{"formula": "AgCu2Pd", "sg": "Cmmm, no. 65", "xc": "r2SCAN meta-GGA", "imaginary part of the interband dielectric function at 3 eV": 8.4, "imaginary part of the interband dielectric function at 5 eV": 4.6}
{"formula": "PbRhCeH2", "sg": "P63/mmc, no. 194", "xc": "r2SCAN meta-GGA", "imaginary part of the interband dielectric function at 0.5 eV": 35, "imaginary part of the interband dielectric function at 0.75 eV": 24, "imaginary part of the interband dielectric function at 1 eV": 22, "imaginary part of the interband dielectric function at 1.25 eV": 17, "imaginary part of the interband dielectric function at 1.5 eV": 12, "imaginary part of the interband dielectric function at 2 eV": 7.3}
{"formula": "IrNi", "sg": "R-3m, no. 166", "xc": "r2SCAN meta-GGA", "imaginary part of the interband dielectric function at 3 eV": 14, "imaginary part of the interband dielectric function at 5 eV": 5.8}
{"formula": "Y2Sc4Ge3O2", "sg": "I4/mmm", "xc": "r2SCAN meta-GGA", "imaginary part of the interband dielectric function at 0.5 eV": 32, "imaginary part of the interband dielectric function at 0.75 eV": 14, "imaginary part of the interband dielectric function at 1 eV": 12, "imaginary part of the interband dielectric function at 1.25 eV": 13, "imaginary part of the interband dielectric function at 1.5 eV": 13, "imaginary part of the interband dielectric function at 2 eV": 13}
{"formula": "Cu10MgY", "sg": "Pmmm, no. 47", "xc": "r2SCAN meta-GGA", "imaginary part of the interband dielectric function at 0.5 eV": 116, "imaginary part of the interband dielectric function at 0.75 eV": 66, "imaginary part of the interband dielectric function at 1 eV": 37, "imaginary part of the interband dielectric function at 1.25 eV": 23, "imaginary part of the interband dielectric function at 1.5 eV": 13, "imaginary part of the interband dielectric function at 2 eV": 11}
{"formula": "CuFe2MnN", "sg": "P4/mmm, no. 123", "xc": "r2SCAN meta-GGA", "imaginary part of the interband dielectric function at 3 eV": 13, "imaginary part of the interband dielectric function at 5 eV": 8.1}
{"formula": "AlNb2Hf", "sg": "P21/m, no. 11", "xc": "r2SCAN meta-GGA", "imaginary part of the interband dielectric function at 0.5 eV": 76, "imaginary part of the interband dielectric function at 0.75 eV": 60, "imaginary part of the interband dielectric function at 1 eV": 39, "imaginary part of the interband dielectric function at 1.25 eV": 33, "imaginary part of the interband dielectric function at 1.5 eV": 30, "imaginary part of the interband dielectric function at 2 eV": 23}
{"formula": "Pd6Ag5Bi", "sg": "Cmmm", "xc": "r2SCAN meta-GGA", "imaginary part of the interband dielectric function at 3 eV": 9.0, "imaginary part of the interband dielectric function at 5 eV": 5.0}
{"formula": "CuPtYGe2", "sg": "I-4m2, no. 119", "xc": "r2SCAN meta-GGA", "imaginary part of the interband dielectric function at 0.5 eV": 27, "imaginary part of the interband dielectric function at 0.75 eV": 26, "imaginary part of the interband dielectric function at 1 eV": 32, "imaginary part of the interband dielectric function at 1.25 eV": 17, "imaginary part of the interband dielectric function at 1.5 eV": 12, "imaginary part of the interband dielectric function at 2 eV": 14}
{"formula": "InPt2Ho", "sg": "P63/mmc, no. 194", "xc": "r2SCAN meta-GGA", "imaginary part of the interband dielectric function at 0.5 eV": 92, "imaginary part of the interband dielectric function at 0.75 eV": 49, "imaginary part of the interband dielectric function at 1 eV": 29, "imaginary part of the interband dielectric function at 1.25 eV": 20, "imaginary part of the interband dielectric function at 1.5 eV": 17, "imaginary part of the interband dielectric function at 2 eV": 13}
{"formula": "SnAg3Te4", "sg": "I-42m, no. 121", "xc": "r2SCAN+rVV10", "imaginary part of the interband dielectric function at 3 eV": 5.4, "imaginary part of the interband dielectric function at 5 eV": 8.3}
{"formula": "SrNiSn", "sg": "C2/m", "xc": "r2SCAN meta-GGA", "imaginary part of the interband dielectric function at 3 eV": 8.8, "imaginary part of the interband dielectric function at 5 eV": 5.4}